First-principles data

ωB97M-V//r2SCAN+rVV10 with a CCSD(T) cluster correction gives the etch step (*O)SiF3 + Cl(g) → *O• + SiClF3(g) (Cl• breaking the last Si-O back bond, from the Si side; once the site has reacted with 1 HF) on a-SiO2 with 4.1 F/nm² (initial bond lengths at one Si site: Si–F 1.56, 1.56, 1.57 Å, Si–O 1.60 Å, cell area 1.45 nm²) (remark: not checked against measurements; one patch of a glass that a learned potential made; one site of one small amorphous model; the surface is metastable, as it has a lower form) a desorption energy of the gaseous product of 0.29 eV.